[PBEsol+D3(BJ)] Br1 H1 O1 Rb2(010) slab in P21/m, t_film = 8.8 Å: CBM depth below vacuum = 1.6 eV